Calculated properties

water-solvated [Ti(C₆H₄O₂)(OH)₂(H₂O)₂] complex, octahedral, singlet, ligand bound by 2 phenolic O; ligand, in any protonation state: catecholate by B3LYP-D4/C-PCM with 12 explicit outer waters → mean bond length from Ti to the ligand's phenolic O 1.970 Å, mean bond length ⟨Ti–OH⟩ 1.841 angstrom, mean bond length ⟨Ti–Ow⟩ 2.185 angstrom, number of solute–H···OH₂ hydrogen bonds to the outer waters 6, count of accepted hydrogen bonds from outer-sphere water 5
aqueous [Ti(C6H5O3)(OH)3(H2O)], octahedral, singlet, ligand bound by 1 carbonyl O and 1 phenolic O; ligand, in any protonation state: maltolate by B3LYP-D4/C-PCM with 12 explicit outer waters → mean bond length from Ti to the ligand's phenolic O 2.038 Å, mean bond length from Ti to the ligand's carbonyl O 2.136 Å, mean bond length ⟨Ti–OH⟩ 1.848 angstrom, mean bond length ⟨Ti–Ow⟩ 2.266 angstrom, number of solute–H···OH₂ hydrogen bonds to the outer waters 4, count of accepted hydrogen bonds from outer-sphere water 5